Hf2Co2Ir2ZnIn (P-4m2) by r2SCAN meta-GGA -> log moment slope with log volume 1.40, hydrostatic bulk modulus 182 GPa
cubic Ni1 Rh1 Ta1 Zn1 (F-43m) by r2SCAN meta-GGA -> sizes of spin moments (with spin-orbit coupling, Ni) 0.54 μB
triclinic Ce1 Cr1 F8 Na2 (P-1) by r2SCAN+U -> formation energy -3.44 eV/atom
tetragonal Au5 Cu4 Zn1 (P4/mmm) by r2SCAN meta-GGA -> mean Bader charge (Cu) 0.37 e, mean Bader charge (Au) -0.42 e, mean Bader charge (Zn) 0.62 e
cubic F12 Hg4 Ra1 (Im-3m) by r2SCAN meta-GGA -> states at the Fermi level 0.28 per eV per atom
orthorhombic O5 U1 W1 (P2221) by r2SCAN+U -> magnetic moment 0.07 μB/atom
monoclinic (H3O)2C2O2N8 (C2/m) by r2SCAN+rVV10 -> nearest neighbours (H–O) 1.01 Å, nearest neighbours (O–N) 1.29 Å, nearest neighbours (N–N) 1.30 Å, nearest neighbours (C–N) 1.34 Å
tetragonal ordered TlIn0.5Ga0.5Te2 (I-42m) by r2SCAN+rVV10 shifted to the HSE06 gap -> calculated onset above band gap 0.54 eV, onset of direct absorption at 10 per μm 2.11 eV, direct absorption at 589 nm 9.8 per μm, efficiency of an ideal solar cell 0.5 μm thick by direct absorption 17.5 %
orthorhombic Cu6 Sr1 Zn6 (Immm) by r2SCAN meta-GGA -> mean Bader basin volume (Sr) 16.8 Å³, mean Bader basin volume (Cu) 14.0 Å³, mean Bader basin volume (Zn) 14.6 Å³
CsLiSnTe2 (C2/m) by r2SCAN+rVV10 -> mean Bader basin volume (Cs) 41.5 Å³, mean Bader basin volume (Li) 3.9 Å³, mean Bader basin volume (Sn) 35.8 Å³, mean Bader basin volume (Te) 53.6 Å³
rhombohedral As2 Ni4 Sr1 (R-3m) by r2SCAN meta-GGA -> states at the Fermi level 0.59 per eV per atom
orthorhombic In3 Sr3 Zn8 (Immm) by r2SCAN meta-GGA -> elastic constant (C44) 33.6 GPa, elastic constant (C55) 23.2 GPa, elastic constant (C66) 36.4 GPa